{"compound": "cubic AlLiNbRh", "space_group": "F-43m, cubic", "method": "MS0", "remark": "doubtful: the gap is so narrow that the bands may be inverted", "hole mass (harmonic mean over directions) [m_e]": 0.253}